Computed values

Crystal & Symmetry & System & Functional & Remark & Result \\
\hline
rock-salt calcium selenide & - & Li at the Ca position (Li$_\text{Ca}$) & r2SCAN+rVV10 with HSE06 band edges & further charges may be stable & number of unpaired electrons in the 0 charge state 1; number of unpaired electrons in the -1 charge state 0.00 \\
InP & - & B migration by the interstitial mechanism, zinc-blende, charge +1 & CCSD(T) embedded in RPA+ & The region's orbitals weren't clearly set apart from the rest in both structures, so the two regions may not be alike; The program warned of embedding_orbital_count_uncertain & E$_{mig}$ for diffusion in three dimensions 0.83 eV \\
ordered Ga$_{0.5}$Al$_{0.5}$P(01$\bar{1}$8) surface & R3m & outermost layer GaAlP$_2$, subsurface GaAlP$_2$, from the bulk band edges & DFT-r2SCAN & - & electron affinity 3.81 eV \\
Nb$_3$TiO$_6$(11$\bar{2}$0) surface & R$\bar{3}$ & outermost layer O, subsurface O (out of NbO$_2$), NbO (out of NbO$_2$) and NbO & r2SCAN+U & - & specific surface energy 1.20 J m⁻² \\